Computed values

At the r2SCAN level, Hf1 In3 O6 (space group No. 148) shows a net spin moment of 0.00 μB/atom.
According to r²SCAN+rVV10, S5 Sn4 Sr3 (space group No. 166) has a calculated band gap Eg of 0.39 eV.
At the perturbation theory (r²SCAN) level, Bi1 Sc1 Te3 (space group No. 62) (temperature: 600, bands: hse06, carriers: holes, doping: 19) shows an electronic contribution to the dielectric constant as entered in AMSET of 12.9.
At the r²SCAN, on the structure from HSEsol, of the electrons alone, at long wavelengths level, Cd1 Mg15 Te32 (space group No. 148) shows a n_r2SCAN of 2.989 and a r²SCAN-calculated refractive index anisotropy Δn of 0.035.
According to r2SCAN, Si11As4 (space group P-3m1) has a net spin moment of 0.00 μB/atom.
At the r2SCAN level, CoBeAl3 (space group Cmcm) shows a mean atomic volume of 13.5 Å3/atom.
At the r2SCAN level, BiSn2O6 (space group P42/mnm) shows a density of 7.62 g cm⁻³, an energy above the lowest-energy combination of other phases of 83 meV atom⁻¹, a cohesive energy of the solid of 4.41 eV atom⁻¹ and an electronic DOS g(EF) of 0.24 per eV per atom.
According to HSE06, Hg1 S4 Sb2 (space group No. 12) (carriers: electrons) has an effective mass m* of electrons along the axis of smallest mass from the HSE06 hybrid functional of 0.30 m0, an effective mass m* of electrons along the axis of largest mass from the HSE06 hybrid functional of 0.83 m0, a HSE06 electron DOS mass of 0.42 m0, an assured HSE06 electron DOS effective mass of 0.42 m0, a HSE06 Fermi surface complexity factor for electrons of 1.1 and an assured Nv*K* for electrons (HSE06) of 1.1.
According to r²SCANh, Mn1 Ni9 O24 Ti6 (space group No. 146) has a mean atomic volume of 9.8 Å3/atom.
At the r²SCAN+rVV10 level, NdScTe6 (space group Pm) shows a formation energy from the elements of -0.87 eV atom⁻¹.
At the r²SCAN+U level, K15NaNi8O16 (space group P4/mmm) shows a mean atomic volume of 19.3 Å3/atom.
According to r2SCAN, Mg5 N8 Ta2 Zr1 (space group No. 2) has a net spin moment of 0.00 μB/atom.
According to r2SCAN, chalcopyrite BeCN2 has a density of 3.34 g cm⁻³, an energy above the lowest-energy combination of other phases of 130 meV atom⁻¹ and a cohesive energy of the solid of 5.71 eV atom⁻¹.
At the r2SCAN level, the (010) facet of orthorhombic MoO3 shows a surface energy γ of 0.07 J m⁻².
At the r²SCAN+D4 level, LiPt4Te4 (space group R-3m) shows a density of 11.05 g cm⁻³, an energy above the lowest-energy combination of other phases of 22 meV atom⁻¹ and an electronic DOS g(EF) of 0.37 per eV per atom.
According to r2SCAN, the (102) facet of Be2 Hg1 S4 Zn1 (space group No. 121) has a surface energy γ of 0.41 J m⁻².